DFT results

| Crystal | Symmetry | Functional | Result |
|---|---|---|---|
| Zr4C2As | Cmcm | r2SCAN meta-GGA | nearest neighbours (Zr–C) 2.28 Å; nearest neighbours (Zr–As) 2.66 Å |
| Co2ZrY2 | P4/mbm | r2SCAN meta-GGA | nearest neighbours (Co–Co) 2.19 Å; nearest neighbours (Zr–Co) 2.69 Å; nearest neighbours (Y–Co) 3.01 Å |
| PdCuK2F6 | I4/mmm | r2SCAN meta-GGA | nearest neighbours (Cu–F) 1.92 Å; nearest neighbours (Pd–F) 2.14 Å; nearest neighbours (K–F) 2.92 Å |
| V3SbO9 | Cc | r2SCAN meta-GGA | nearest neighbours (V–O) 1.60 Å; nearest neighbours (Sb–O) 2.01 Å |
| C9H13ClO4 | P2_1 | r²SCAN+rVV10 | nearest neighbours (H–O) 0.98 Å; nearest neighbours (C–H) 1.08 Å; nearest neighbours (C–O) 1.22 Å; nearest neighbours (C–C) 1.34 Å; nearest neighbours (C–Cl) 1.82 Å |
| CaMgGa2Al2 | P-3m1 | r2SCAN meta-GGA | nearest neighbours (Ga–Al) 2.60 Å; nearest neighbours (Mg–Al) 2.95 Å; nearest neighbours (Ca–Ga) 3.21 Å |
| IrPaNiO6 | P4_2nm | r²SCAN+U | nearest neighbours (Ir–O) 1.92 Å; nearest neighbours (Ni–O) 2.03 Å; nearest neighbours (Pa–O) 2.15 Å |
| CaNp(PO4)2 | C2 | r²SCAN+U | nearest neighbours (P–O) 1.50 Å; nearest neighbours (Np–O) 2.30 Å; nearest neighbours (Ca–O) 2.39 Å |
| SrMg2Ga4 | Immm | r2SCAN meta-GGA | nearest neighbours (Ga–Ga) 2.49 Å; nearest neighbours (Mg–Ga) 2.72 Å; nearest neighbours (Sr–Ga) 3.30 Å |
| BiAgSF2 | Cmcm | r2SCAN meta-GGA | nearest neighbours (Ag–S) 2.34 Å; nearest neighbours (Bi–F) 2.35 Å |
| AlIn4Zn3Sr2 | P-4m2 | r2SCAN meta-GGA | nearest neighbours (Zn–In) 2.65 Å; nearest neighbours (In–Al) 2.77 Å; nearest neighbours (Sr–Zn) 3.44 Å |
| Yb(CO3)(OH) | P2_12_12_1 | r2SCAN meta-GGA | nearest neighbours (H–O) 0.97 Å; nearest neighbours (C–O) 1.27 Å; nearest neighbours (Yb–O) 2.23 Å |
| IrCa2Sr2O6 | C2 | r2SCAN meta-GGA | nearest neighbours (Ir–O) 2.00 Å; nearest neighbours (Ca–O) 2.30 Å; nearest neighbours (Sr–O) 2.51 Å |
| PtPd6Ge2 | R-3m | r2SCAN meta-GGA | nearest neighbours (Pd–Ge) 2.44 Å; nearest neighbours (Pt–Ge) 2.51 Å; nearest neighbours (Pd–Pt) 2.64 Å |
| Tl2Sn2Se3 | C2/m | r²SCAN+rVV10 | nearest neighbours (Sn–Se) 2.69 Å; nearest neighbours (Tl–Se) 3.04 Å |
| UCl2F2 | C2/m | r²SCAN+rVV10 | nearest neighbours (U–F) 2.01 Å; nearest neighbours (U–Cl) 2.74 Å |
| NiHg2PoO6 | R-3 | r²SCAN+U | nearest neighbours (Ni–O) 2.07 Å; nearest neighbours (Po–O) 2.07 Å; nearest neighbours (Hg–O) 2.21 Å |
| Sn4Au2Ca3 | C2/m | r2SCAN meta-GGA | nearest neighbours (Au–Sn) 2.75 Å; nearest neighbours (Ca–Au) 3.11 Å; nearest neighbours (Ca–Sn) 3.12 Å |
| RhLa3C4 | C2/m | r2SCAN meta-GGA | nearest neighbours (C–C) 1.32 Å; nearest neighbours (Rh–C) 1.98 Å; nearest neighbours (La–C) 2.58 Å |
| RhFeCuO4 | P4_122 | r²SCAN+U | nearest neighbours (Cu–O) 1.97 Å; nearest neighbours (Fe–O) 2.02 Å; nearest neighbours (Rh–O) 2.04 Å |
| Zn9Ag2La | R-3m | r2SCAN meta-GGA | nearest neighbours (Zn–Zn) 2.50 Å; nearest neighbours (Ag–Zn) 2.89 Å; nearest neighbours (La–Zn) 3.02 Å |
| Ca2Sr4Ba9 | P-3m1 | r2SCAN meta-GGA | nearest neighbours (Sr–Sr) 4.16 Å; nearest neighbours (Ba–Ba) 4.18 Å; nearest neighbours (Ba–Ca) 4.20 Å |
| elpasolite Cs2NaLaF6 | Fm-3m | r2SCAN meta-GGA | nearest neighbours (Na–F) 2.30 Å; nearest neighbours (La–F) 2.32 Å; nearest neighbours (Cs–F) 3.27 Å |
| Sc2MnPt9 | P4/mmm | r2SCAN meta-GGA | nearest neighbours (Mn–Pt) 2.77 Å; nearest neighbours (Pt–Pt) 2.77 Å; nearest neighbours (Sc–Pt) 2.80 Å |
| ZnMg14Sc | P4/mmm | r2SCAN meta-GGA | nearest neighbours (Mg–Zn) 2.94 Å; nearest neighbours (Mg–Mg) 3.02 Å; nearest neighbours (Sc–Mg) 3.10 Å |
| Fe2MoB | Cmcm | r2SCAN meta-GGA | nearest neighbours (Fe–B) 2.13 Å; nearest neighbours (Mo–B) 2.35 Å |
| AlCoFe2 | Pmmm | r2SCAN meta-GGA | nearest neighbours (Co–Al) 2.46 Å; nearest neighbours (Fe–Fe) 2.46 Å |
| Ga3CuTa2 | P6_3/mmc | r2SCAN meta-GGA | nearest neighbours (Cu–Ga) 2.48 Å; nearest neighbours (Ga–Ga) 2.48 Å; nearest neighbours (Ta–Ga) 2.89 Å |
| NpLiRbCl5 | C2/c | r²SCAN+rVV10 | nearest neighbours (Li–Cl) 2.35 Å; nearest neighbours (Np–Cl) 2.73 Å; nearest neighbours (Rb–Cl) 3.20 Å |
| MnGdCsSe3 | Cmcm | r²SCAN+rVV10 | nearest neighbours (Mn–Se) 2.48 Å; nearest neighbours (Gd–Se) 2.90 Å; nearest neighbours (Cs–Se) 3.61 Å |
| Ir6HfSi4 | P-6m2 | r2SCAN meta-GGA | nearest neighbours (Ir–Si) 2.35 Å; nearest neighbours (Hf–Ir) 2.99 Å |
| Li2CuAsO7C | P2_1/m | r2SCAN meta-GGA | nearest neighbours (C–O) 1.25 Å; nearest neighbours (As–O) 1.66 Å; nearest neighbours (Cu–O) 1.84 Å; nearest neighbours (Li–O) 1.96 Å |